First-principles data

According to RPBE ΔSCF on r2SCAN+rVV10 geometries, a surface Si atom (bonded to 4 Ni and Si, and to C of the adsorbate; level with the adsorbate-free surface's top heavy atom) beside intact adsorbed COS on clean (010) face of orthorhombic NiSi (Pnma, shortest axis b) (adsorbed at a surface density of 0.89 × 10¹⁴ per cm²) (remark: its lab check passed, but had no case like this; the thin slab distorts; the surface is metastable, as it has a lower form) has a core-level Si 2p3/2 binding energy (from the Fermi level, calibrated to one measured line) of 99.29 eV and a core-level Si 2p3/2 binding-energy shift (relative to the substrate's own line) of -0.39 eV.
At the TASK level, a Si vacancy with added H near the interface of SiO2 on the polar faces of 4H-SiC (distance from interface 1 3.2 Å, within 4H-SiC, (0001) Si-face in contact with SiO2) (remark: one site in one model; the passivant doesn't stay bonded at the defect; the defect moves or rebonds away from this site; the same calculation in HSE06 missed its lab check) shows a transition level above valence band of 4H-SiC (+3/+1) of 0.03 eV.
At the r2SCAN+rVV10 level, ZrO2 in the tetragonal P42/nmc structure with Pb replacing 3.12% of the cations, charge-balanced by vacancies on 1.56% of the O sites (fully relaxed, single Zr31PbO63 SQS) (remark: not checked against measurements) shows a mean optical permittivity of 5.16.
At the LC-ωPBE-D3(BJ)/SMD//B3LYP-D4 level, neutral aqueous hydrolysis of Ge(GeH3)2(OH)–SiH3 (a cluster mimicking SiGe) at the Ge–Si bond (in neat water with 3 additional explicit waters, direct route without adduct formation) (remark: this method missed its lab check) shows a Gibbs energy of the reactant complex relative to the separated reactants (25 °C) of 14.2 kJ/mol, a Gibbs energy of the transition state relative to the separated reactants (Ge-O forms, Ge-Si breaks and H transfer, 25 °C) of 177.2 kJ/mol and a Gibbs energy of the product complex relative to the separated reactants (25 °C) of 2.4 kJ/mol.
At the a collision-limit estimate on ωB97M(2)//PBE0-D3(BJ) level, the gas-phase reaction SiMe3(SiH3) → SiMe3 + SiH3 (remark: not checked against measurements) shows a log10 of an upper bound on the high-pressure rate constant in s⁻¹ (200 °C) of -17.9, a log10 of an upper bound on the high-pressure rate constant in s⁻¹ (300 °C) of -11.6 and a log10 of an upper bound on the high-pressure rate constant in s⁻¹ (400 °C) of -7.2.
According to harmonic transition-state theory on RPBE//rev-vdW-DF2, the reaction SiHF2* → SiF2* + H* on Si-terminated MnP-type RhSi(011) (axes b < a < c) has a log10 of the forward rate constant in s⁻¹ (200 °C) of 11.0, a log10 of the forward rate constant in s⁻¹ (300 °C) of 11.4, a log10 of the forward rate constant in s⁻¹ (400 °C) of 11.7 and a log10 of the backward rate constant in s⁻¹ (300 °C, per site at unit coverages) of 9.2.
According to r2SCAN+rVV10, magnesium- and vanadium-codoped wurtzite AlN, with 8.33% and 4.17% of cation sites occupied, respectively (fully relaxed, single Al42Mg4V2N48 SQS) has a mean Bader charge of Al of 2.50 e, a mean Bader charge of Mg of 1.69 e, a mean Bader charge of V of 2.01 e and a mean Bader charge of N of -2.41 e.
According to B2GP-PLYP-D3(BJ)//ωB97X-D3(BJ), the gas-phase ion-pair formation e⁻ + GeH3(iBu) → GeH2(iBu)⁺ + H⁻ + e⁻ (remark: not checked against measurements) has a thermochemical threshold energy at 0 K of 9.85 eV.
At the RPBE on rescaled PBEsol geometries level, Co (P63/mmc) (remark: not checked against measurements) shows a bulk ballistic conductance per area at 300 K (along [10-10]) of 1.04 ×10¹⁵ S/m².
According to PBE0-D3(BJ)//ωB97X-D3(BJ), the gas-phase reaction MoOCl4 + Si(CH3)(OSiH3)3 → MoO(CH3)Cl3 + SiCl(OSiH3)3 (second reactant: a molecular model of a methyl; surface modeled: a low-k organosilicate) (remark: not checked against measurements) has an activation enthalpy at 298 K (from separated reactants, singlet path) of 161.5 kJ/mol.
At the PBE0-D3(BJ) level, the gas-phase reaction Nb(OtBu)5 → Nb(OtBu)4 + OtBu shows a Nb-O distance to the leaving ligand in the reactant of 1.921 Å, a total Wiberg-Mayer bond order to the leaving ligand of 0.86, a relaxed force constant of the bond that breaks of 290 N/m, a Bader charge on the leaving ligand in the reactant of -0.59 e and an electronic dissociation energy to unrelaxed fragments of 480 kJ/mol.
According to r2SCAN+rVV10, a shorted capacitor of wurtzite GaN (0001) between Zr-ended ZrN(111) electrodes (8 cation planes thick, rock-salt ZrN strained to fit the film, abrupt single-domain model) (remark: not checked against measurements) has an out-of-plane strain in the film's middle (relative to the bulk at the same in-plane lattice) of 0.1 % and a mean out-of-plane polar cation-anion offset in the bulk of 0.64 Å.